Computed values

Task: estimate the PW6B95-D3(BJ)//ωB97X-D3(BJ) result for the reactant complex of the gas-phase abstraction Ru(Me-amd)2(CO)2 + H → Ru(CH3NC(CH2)NCH3)(Me-amd)(CO)2 + H2 (doublet; Me-amd: N,N'-dimethylacetamidinate) (remark: not checked against measurements).
Answer: H_rel (298 K, separated reactants as zero) -1.7 kJ mol⁻¹

Q: What does ωB97M-V//ωB97X-D3(BJ) give for a gas-phase ligand-exchange intermediate (reactants Al(CH₃)₂Cl + Al(C₂H₅)₃, products Al(C₂H₅)(CH₃)Cl + Al(C₂H₅)₂(CH₃)) (singlet state, after bond formation but before bond cleavage) (remark: not checked against measurements)?
A: The H_rel (298 K, separated reactants as zero) is -89.1 kJ mol⁻¹.

Task: estimate the PW6B95-D3(BJ)//ωB97X-D3(BJ) result for the complex formed by MoOF₄ and Si(OH)(OSiH₃)₃ before they react in the gas phase to yield Mo(OSi(OSiH₃)₃)(OH)F₄ (singlet; second reactant: a molecular model of a lone silanol; surface modeled: silica) (remark: not checked against measurements).
Answer: H_rel (298 K, separated reactants as zero) -37.4 kJ mol⁻¹

Q: What does PBE0-D3(BJ)//ωB97X-D3(BJ) give for the reactant complex of the gas-phase protolysis ScCl3 + CH3CH(CH3)OH → Sc(CH3CH(CH3)O)Cl2 + HCl (singlet) (remark: not checked against measurements)?
A: The H_rel (298 K, separated reactants as zero) is -148.8 kJ mol⁻¹.

Q: What does r2SCAN-D4//ωB97X-D3(BJ) give for the post-reactive complex for TiBr₄ + AlCl₃ → TiBr₃Cl + AlBrCl₂ (ligand exchange, gas phase) (spin-zero state) (remark: not checked against measurements)?
A: The H_rel (298 K, separated reactants as zero) is -49.1 kJ mol⁻¹.

Task: estimate the PBE0-D3(BJ)//ωB97X-D3(BJ) result for the pre-reaction complex of the gas-phase oxidative addition W(CO)₅ + N₂H₄ → W(NH₂)₂(CO)₅ (spin-zero state) (remark: not checked against measurements).
Answer: H_rel (298 K, separated reactants as zero) -143.1 kJ mol⁻¹

Q: What does r2SCAN-D4//ωB97X-D3(BJ) give for the pre-reactive complex for gas-phase ligand exchange between GaF₃ and Si₂H₆ to form GaHF₂ and SiH₃SiH₂F (spin-zero state) (remark: not checked against measurements)?
A: The H_rel (298 K, separated reactants as zero) is -45.0 kJ mol⁻¹.

Task: estimate the r2SCAN-D4//ωB97X-D3(BJ) result for the reactant complex of the gas-phase abstraction Ru(C2H5)Cp(CO)2 + H → Ru(C2H4)Cp(CO)2 + H2 (doublet state) (remark: not checked against measurements).
Answer: H_rel (298 K, separated reactants as zero) -1.6 kJ mol⁻¹

Q: What does PBE0-D3(BJ)//ωB97X-D3(BJ) give for the reactant complex of the gas-phase oxidative addition Ir(Me-amd)(CO) + HCl → IrH(Me-amd)Cl(CO) (singlet; Me-amd: N,N'-dimethylacetamidinate) (remark: not checked against measurements)?
A: The H_rel (298 K, separated reactants as zero) is -88.6 kJ mol⁻¹.

Q: What does PW6B95-D3(BJ)//ωB97X-D3(BJ) give for the pre-reactive complex for gas-phase ligand exchange between MoO₂Cl₂ and Al(CH₃)₃ to form MoO₂(CH₃)Cl and Al(CH₃)₂Cl (spin-zero state) (remark: not checked against measurements)?
A: The H_rel (298 K, separated reactants as zero) is -44.1 kJ mol⁻¹.

Task: estimate the ωB97M-V//ωB97X-D3(BJ) result for the product complex of the gas-phase reaction Zr(N(CH3)2)4 + SiH(NH2)3 → ZrH(N(CH3)2)3 + Si(NH2)3(N(CH3)2) (singlet; second reactant: a molecular model of a hydride on nitride; surface modeled: silicon nitride) (remark: not checked against measurements).
Answer: H_rel (298 K, separated reactants as zero) -58.3 kJ mol⁻¹

Q: What does PBE0-D3(BJ)//ωB97X-D3(BJ) give for the reactant complex of the gas-phase silylation Ni(acac)2 + Si2H6 → Ni(SiH3)(acac) + SiH3OC(CH3)(CHC(CH3)(O)) (triplet; acac: acetylacetonate) (remark: not checked against measurements; a ground state's spin is unsure)?
A: The H_rel (298 K, separated reactants as zero) is -22.3 kJ mol⁻¹.

Task: estimate the PBE0-D3(BJ)//ωB97X-D3(BJ) result for the reactant complex of the gas-phase ligand exchange MoOF4 + SiH3N(CH3)2 → MoO(N(CH3)2)F3 + SiH3F (spin-zero state) (remark: not checked against measurements).
Answer: H_rel (298 K, separated reactants as zero) -74.7 kJ mol⁻¹

Task: estimate the r2SCAN-D4//ωB97X-D3(BJ) result for the entrance-channel complex for gas-phase formation of Ir(SiCl₃)(CO)₃ from IrCl(CO)₃ and SiCl₂ by insertion (spin-zero state) (remark: not checked against measurements).
Answer: H_rel (298 K, separated reactants as zero) -109.2 kJ mol⁻¹

Q: What does PBE0-D3(BJ)//ωB97X-D3(BJ) give for the reactant complex of the gas-phase reaction Al(CH3)3 + Si(O)(OSiH3)3 → Al(CH2)(CH3)2 + Si(OH)(OSiH3)3 (doublet; second reactant: a molecular model of a non-bridging oxygen, which is an Si-O radical; surface modeled: silica) (remark: not checked against measurements)?
A: The H_rel (298 K, separated reactants as zero) is -275.4 kJ mol⁻¹.

Task: estimate the PBE0-D3(BJ)//ωB97X-D3(BJ) result for the reactant complex of the gas-phase abstraction Ni(acac)2 + OH → Ni(CH3C(O)CHC(CH2)O)(acac) + H2O (quartet; acac: acetylacetonate) (remark: not checked against measurements; a ground state's spin is unsure).
Answer: H_rel (298 K, separated reactants as zero) -92.4 kJ mol⁻¹

Task: estimate the ωB97M-V//ωB97X-D3(BJ) result for the reactant adduct in the vapor-phase protolysis step AlH(CH₃)₂ + H₂O₂ → Al(CH₃)₂(OOH) + H₂ (spin-zero state) (remark: not checked against measurements).
Answer: H_rel (298 K, separated reactants as zero) -73.8 kJ mol⁻¹

Task: estimate the r2SCAN-D4//ωB97X-D3(BJ) result for the reactant complex of the gas-phase reaction MoCl5 + C6H5OH → Mo(OC6H5)Cl4 + HCl (doublet; second reactant: a molecular model of a phenolic hydroxyl; surface modeled: an oxidised carbon mask, or a resist) (remark: not checked against measurements).
Answer: H_rel (298 K, separated reactants as zero) -47.5 kJ mol⁻¹

Q: What does ωB97M-V//ωB97X-D3(BJ) give for the post-reactive complex for Rh(CH₂CHCH₂)₃ + SiH₂Cl₂ → Rh(CH₂CHCH₂)₂Cl + SiH₂ClCH₂CHCH₂ (ligand exchange, gas phase) (spin-zero state) (remark: not checked against measurements)?
A: The H_rel (298 K, separated reactants as zero) is -24.0 kJ mol⁻¹.

Q: What does r2SCAN-D4//ωB97X-D3(BJ) give for the reactant complex of the gas-phase protolysis Al(CH3)3 + CH3OH → Al(CH3O)(CH3)2 + CH4 (singlet) (remark: not checked against measurements)?
A: The H_rel (298 K, separated reactants as zero) is -80.8 kJ mol⁻¹.

Q: What does PW6B95-D3(BJ)//ωB97X-D3(BJ) give for the post-reactive complex for RhF₆ + Al(CH₃)₂Cl → RhClF₅ + Al(CH₃)₂F (ligand exchange, gas phase) (quartet spin state) (remark: not checked against measurements)?
A: The H_rel (298 K, separated reactants as zero) is -452.2 kJ mol⁻¹.

Q: What does PW6B95-D3(BJ)//ωB97X-D3(BJ) give for the reactant complex of the gas-phase ligand exchange Rh(C2H4)2(acac) + AlH3 → RhH(C2H4)2 + AlH2(acac) (singlet; acac: acetylacetonate) (remark: not checked against measurements)?
A: The H_rel (298 K, separated reactants as zero) is -72.4 kJ mol⁻¹.

Q: What does r2SCAN-D4//ωB97X-D3(BJ) give for the reactant complex of the gas-phase abstraction SnCl2 + H → SnCl + HCl (doublet) (remark: not checked against measurements)?
A: The H_rel (298 K, separated reactants as zero) is -111.5 kJ mol⁻¹.

Task: estimate the PBE0-D3(BJ)//ωB97X-D3(BJ) result for the product-side complex on the gas-phase abstraction pathway from MoI₄ + H to MoI₃ + HI (quartet spin state) (remark: not checked against measurements).
Answer: H_rel (298 K, separated reactants as zero) -92.4 kJ mol⁻¹